DFT results

r²SCAN gives an O atom (neighbours Ga at 1.90 Å (which has 4 O), In at 2.10 Å (4 O), In at 2.11 Å (4 O); 2.5 Å from the defect) at an O vacancy holding one H (charge +1; as H on metal; the missing O was bonded to 2 In and 1 Ga; nearest metals Ga at 1.9 Å, In at 2.1 Å, In at 2.5 Å, Ga at 3.3 Å and In at 3.7 Å) in low-density amorphous InGaZnO₄ (4.75 g/cm³) (remark: such values missed their lab check; a learned potential made the glass) a nuclear quadrupole coupling constant C_Q of ¹⁷O of 5.76 MHz and a quadrupole asymmetry parameter η of 0.22.